a single S adatom on Ni(100) by transition-state theory on RPBE (remark: the same calculation in r2SCAN+rVV10 missed its lab check on barriers) -> Γ_hop per path in the easiest direction at 25 °C 6e-06 s⁻¹, Γ_hop per path in the easiest direction at 100 °C 0.024 s⁻¹, Γ_hop per path in the easiest direction at 250 °C 310 s⁻¹, Γ_hop per path in the easiest direction at 400 °C 59000 s⁻¹
isolated Nb adatom on θ-TaN (0001) whose next N sites are all taken by NH by transition-state theory on RPBE (remark: the same calculation in r2SCAN+rVV10 missed its lab check on barriers; the adatom is metastable, as it's lower once it enters or rearranges the surface; it has partly or wholly broken a bond of the surface; an idealized termination; the prefactor is assumed, and may be tenfold off) -> Γ_hop per path in the easiest direction at 25 °C 2e-20 s⁻¹, Γ_hop per path in the easiest direction at 100 °C 8.6e-14 s⁻¹, Γ_hop per path in the easiest direction at 250 °C 3.3e-06 s⁻¹, Γ_hop per path in the easiest direction at 400 °C 0.057 s⁻¹
P/1T-HfS₂ monolayer (single adatom) by transition-state theory on rev-vdW-DF2 (remark: the same calculation in r2SCAN+rVV10 missed its lab check on barriers; the prefactor is assumed, and may be tenfold off) -> Γ_hop per path in the easiest direction at 25 °C 5.9e+07 s⁻¹, Γ_hop per path in the easiest direction at 100 °C 7.6e+08 s⁻¹, Γ_hop per path in the easiest direction at 250 °C 1.5e+10 s⁻¹, Γ_hop per path in the easiest direction at 400 °C 8.4e+10 s⁻¹
a single F adatom on Rh(111) by transition-state theory on PBEsol (remark: the same calculation in r2SCAN+rVV10 missed its lab check on barriers; only a scale, as the barrier is under 3 kT) -> Γ_hop per path in the easiest direction at 400 °C 5.2e+11 s⁻¹
single Mo adatom on Al(111) with 0.25 ML Ga substituted into the top layer by transition-state theory on PBEsol with r2SCAN+rVV10's prefactor (remark: not checked against measurements; the adatom is metastable, as it's lower once it enters or rearranges the surface; functionals disagree on its spin; the added element's arrangement is assumed) -> Γ_hop per path in the easiest direction at 25 °C 150000 s⁻¹, Γ_hop per path in the easiest direction at 100 °C 4.7e+06 s⁻¹, Γ_hop per path in the easiest direction at 250 °C 2.4e+08 s⁻¹, Γ_hop per path in the easiest direction at 400 °C 2.1e+09 s⁻¹
Ge/1T-ZrS₂ monolayer (single adatom) by transition-state theory on HSE06//r2SCAN+rVV10 with r2SCAN+rVV10's prefactor (remark: the same calculation in r2SCAN+rVV10 missed its lab check on barriers; the program warned about an electronic state; may depend on the cell and k-mesh) -> Γ_hop per path in the easiest direction at 25 °C 2600 s⁻¹, Γ_hop per path in the easiest direction at 100 °C 180000 s⁻¹, Γ_hop per path in the easiest direction at 250 °C 2.2e+07 s⁻¹, Γ_hop per path in the easiest direction at 400 °C 3.1e+08 s⁻¹
isolated Fe adatom on O-terminated TiN(111) (a full O monolayer in place of the next N layer) by transition-state theory on r2SCAN+rVV10 (remark: this method missed its lab check on barriers; an idealized termination) -> Γ_hop per path in the easiest direction at 25 °C 6900 s⁻¹, Γ_hop per path in the easiest direction at 100 °C 420000 s⁻¹, Γ_hop per path in the easiest direction at 250 °C 4.5e+07 s⁻¹, Γ_hop per path in the easiest direction at 400 °C 6e+08 s⁻¹
a single Cr adatom on monolayer 1T-PtS2 by transition-state theory on HSE06//r2SCAN+rVV10 with r2SCAN+rVV10's prefactor (remark: the same calculation in r2SCAN+rVV10 missed its lab check on barriers) -> Γ_hop per path in the easiest direction at 25 °C 2.1e+09 s⁻¹, Γ_hop per path in the easiest direction at 100 °C 9.1e+09 s⁻¹, Γ_hop per path in the easiest direction at 250 °C 4.8e+10 s⁻¹, Γ_hop per path in the easiest direction at 400 °C 1.2e+11 s⁻¹
Ag/Ir(111) (single adatom, 1.5% biaxial compression) by transition-state theory on PBEsol with r2SCAN+rVV10's prefactor (remark: not checked against measurements) -> Γ_hop per path in the easiest direction at 25 °C 2e+10 s⁻¹, Γ_hop per path in the easiest direction at 100 °C 4.6e+10 s⁻¹
single tin adatom on the silicon (100)-(2×1) surface with one hydrogen atom bonded to every dimer atom by transition-state theory on rev-vdW-DF2 (remark: the same calculation in r2SCAN+rVV10 missed its lab check on barriers; assumes that the spin changes freely along the path; the prefactor is assumed, and may be tenfold off) -> Γ_hop per path in the easiest direction at 25 °C 3.6e-15 s⁻¹, Γ_hop per path in the easiest direction at 100 °C 1.4e-09 s⁻¹, Γ_hop per path in the easiest direction at 250 °C 0.0033 s⁻¹, Γ_hop per path in the easiest direction at 400 °C 12 s⁻¹
Cu adatom on Os(0001) by transition-state theory on PBEsol with r2SCAN+rVV10's prefactor (remark: the same calculation in r2SCAN+rVV10 missed its lab check on barriers; only a scale, as the barrier is under 3 kT) -> Γ_hop per path in the easiest direction at 400 °C 1.3e+11 s⁻¹
a single Ni adatom on graphene under 3% of biaxial tension by transition-state theory on PBEsol with r2SCAN+rVV10's prefactor (remark: the same calculation in r2SCAN+rVV10 missed its lab check on barriers) -> Γ_hop per path in the easiest direction at 25 °C 76000 s⁻¹, Γ_hop per path in the easiest direction at 100 °C 2.7e+06 s⁻¹, Γ_hop per path in the easiest direction at 250 °C 1.6e+08 s⁻¹, Γ_hop per path in the easiest direction at 400 °C 1.5e+09 s⁻¹
a single Cl adatom on bare wurtzite ZnO(10-10) by transition-state theory on HSE06//r2SCAN+rVV10 with r2SCAN+rVV10's prefactor (remark: the same calculation in r2SCAN+rVV10 missed its lab check on barriers; the program warned about an electronic state) -> Γ_hop per path in the easiest direction at 25 °C 2.3e+08 s⁻¹, Γ_hop per path in the easiest direction at 100 °C 1.7e+09 s⁻¹, Γ_hop per path in the easiest direction at 250 °C 1.7e+10 s⁻¹, Γ_hop per path in the easiest direction at 400 °C 6.1e+10 s⁻¹
a single Au adatom on monolayer h-BN under 3% of biaxial tension by transition-state theory on r2SCAN+rVV10 (remark: this method missed its lab check on barriers; the prefactor is assumed, and may be tenfold off; only a scale, as the barrier is under 3 kT) -> Γ_hop per path in the easiest direction at 250 °C 1.3e+12 s⁻¹, Γ_hop per path in the easiest direction at 400 °C 2.6e+12 s⁻¹
a single Si adatom on Pd(100) by transition-state theory on PBEsol (remark: the same calculation in r2SCAN+rVV10 missed its lab check on barriers) -> Γ_hop per path in the easiest direction at 25 °C 4e-17 s⁻¹, Γ_hop per path in the easiest direction at 100 °C 3.1e-11 s⁻¹, Γ_hop per path in the easiest direction at 250 °C 0.00016 s⁻¹, Γ_hop per path in the easiest direction at 400 °C 0.87 s⁻¹
Hf adatom on Fe(100) by transition-state theory on RPBE (remark: the same calculation in r2SCAN+rVV10 missed its lab check on barriers; a lower route may have been missed) -> Γ_hop per path in the easiest direction at 25 °C 69000 s⁻¹, Γ_hop per path in the easiest direction at 100 °C 2.1e+06 s⁻¹, Γ_hop per path in the easiest direction at 250 °C 1e+08 s⁻¹, Γ_hop per path in the easiest direction at 400 °C 8.7e+08 s⁻¹
Nb/AlN(10-10) (single adatom, bare surface) by transition-state theory on HSE06//r2SCAN+rVV10 with r2SCAN+rVV10's prefactor (remark: the same calculation in r2SCAN+rVV10 missed its lab check on barriers; assumes that the spin changes freely along the path; functionals disagree on its spin) -> Γ_hop per path in the easiest direction at 25 °C 10 s⁻¹, Γ_hop per path in the easiest direction at 100 °C 2100 s⁻¹, Γ_hop per path in the easiest direction at 250 °C 890000 s⁻¹, Γ_hop per path in the easiest direction at 400 °C 2.6e+07 s⁻¹
Ti/Cu(111) (single adatom, 3% biaxial tensile strain) by transition-state theory on PBEsol with r2SCAN+rVV10's prefactor (remark: not checked against measurements; only a scale, as the barrier is under 3 kT) -> Γ_hop per path in the easiest direction at 25 °C 7.2e+11 s⁻¹, Γ_hop per path in the easiest direction at 100 °C 8.8e+11 s⁻¹, Γ_hop per path in the easiest direction at 250 °C 1.1e+12 s⁻¹, Γ_hop per path in the easiest direction at 400 °C 1.2e+12 s⁻¹
isolated Ir atom adsorbed on bare α-SiO₂(0001) terminated by Si–O–Si siloxane bridges by transition-state theory on r2SCAN+rVV10 (remark: this method missed its lab check on barriers; it may desorb before it hops) -> Γ_hop per path in the easiest direction at 25 °C 2.1e-07 s⁻¹, Γ_hop per path in the easiest direction at 100 °C 0.0018 s⁻¹, Γ_hop per path in the easiest direction at 250 °C 52 s⁻¹, Γ_hop per path in the easiest direction at 400 °C 16000 s⁻¹
Ni/1T-PtSe₂ monolayer (single adatom) by transition-state theory on r2SCAN+rVV10 (remark: this method missed its lab check on barriers) -> Γ_hop per path in the easiest direction at 25 °C 370000 s⁻¹, Γ_hop per path in the easiest direction at 100 °C 1e+07 s⁻¹, Γ_hop per path in the easiest direction at 250 °C 4.3e+08 s⁻¹, Γ_hop per path in the easiest direction at 400 °C 3.5e+09 s⁻¹
Ga adatom on W(110) by transition-state theory on PBEsol with r2SCAN+rVV10's prefactor (remark: the same calculation in r2SCAN+rVV10 missed its lab check on barriers) -> Γ_hop per path in the easiest direction at 25 °C 24000 s⁻¹, Γ_hop per path in the easiest direction at 100 °C 1e+06 s⁻¹, Γ_hop per path in the easiest direction at 250 °C 7.4e+07 s⁻¹, Γ_hop per path in the easiest direction at 400 °C 7.9e+08 s⁻¹
Mo/Ti(0001) (single adatom, 3% biaxial tensile strain) by transition-state theory on PBEsol (remark: not checked against measurements; a lower route may have been missed; functionals disagree on its spin) -> Γ_hop per path in the easiest direction at 25 °C 4.1e+08 s⁻¹, Γ_hop per path in the easiest direction at 100 °C 2.2e+09 s⁻¹, Γ_hop per path in the easiest direction at 250 °C 1.5e+10 s⁻¹, Γ_hop per path in the easiest direction at 400 °C 4.4e+10 s⁻¹
a single Ag adatom on Au(100) by transition-state theory on RPBE with r2SCAN+rVV10's prefactor (remark: the same calculation in r2SCAN+rVV10 missed its lab check on barriers) -> Γ_hop per path in the easiest direction at 25 °C 72000 s⁻¹, Γ_hop per path in the easiest direction at 100 °C 2.4e+06 s⁻¹, Γ_hop per path in the easiest direction at 250 °C 1.3e+08 s⁻¹, Γ_hop per path in the easiest direction at 400 °C 1.2e+09 s⁻¹
a single Ti adatom on monolayer MoTe2 by transition-state theory on r2SCAN+rVV10 (remark: this method missed its lab check on barriers) -> Γ_hop per path in the easiest direction at 25 °C 2.1e+06 s⁻¹, Γ_hop per path in the easiest direction at 100 °C 4.1e+07 s⁻¹, Γ_hop per path in the easiest direction at 250 °C 1.2e+09 s⁻¹, Γ_hop per path in the easiest direction at 400 °C 7.9e+09 s⁻¹
Ta adatom on Mo(211) by transition-state theory on RPBE with r2SCAN+rVV10's prefactor (remark: the same calculation in r2SCAN+rVV10 missed its lab check on barriers) -> Γ_hop per path in the easiest direction at 25 °C 3300 s⁻¹, Γ_hop per path in the easiest direction at 100 °C 190000 s⁻¹, Γ_hop per path in the easiest direction at 250 °C 1.9e+07 s⁻¹, Γ_hop per path in the easiest direction at 400 °C 2.5e+08 s⁻¹
single Co adatom on Ta(110) with 0.25 ML Mn substituted into the top layer by transition-state theory on PBEsol (remark: not checked against measurements; the adatom is partly embedded, or the surface buckles under it; functionals disagree on its spin; the clean slab's structure differs between functionals; the added element's arrangement is assumed) -> Γ_hop per path in the easiest direction at 25 °C 1.7e-06 s⁻¹, Γ_hop per path in the easiest direction at 100 °C 0.0091 s⁻¹, Γ_hop per path in the easiest direction at 250 °C 160 s⁻¹, Γ_hop per path in the easiest direction at 400 °C 35000 s⁻¹
Au/1T-HfSe₂ monolayer (single adatom) by transition-state theory on PBEsol with r2SCAN+rVV10's prefactor (remark: the same calculation in r2SCAN+rVV10 missed its lab check on barriers) -> Γ_hop per path in the easiest direction at 25 °C 7e+07 s⁻¹, Γ_hop per path in the easiest direction at 100 °C 5.6e+08 s⁻¹, Γ_hop per path in the easiest direction at 250 °C 6.2e+09 s⁻¹, Γ_hop per path in the easiest direction at 400 °C 2.3e+10 s⁻¹
single Nb adatom on the bare W termination of WC(0001) by transition-state theory on RPBE with r2SCAN+rVV10's prefactor (remark: the same calculation in r2SCAN+rVV10 missed its lab check on barriers) -> Γ_hop per path in the easiest direction at 25 °C 1.8e+06 s⁻¹, Γ_hop per path in the easiest direction at 100 °C 3.2e+07 s⁻¹, Γ_hop per path in the easiest direction at 250 °C 8.4e+08 s⁻¹, Γ_hop per path in the easiest direction at 400 °C 5.2e+09 s⁻¹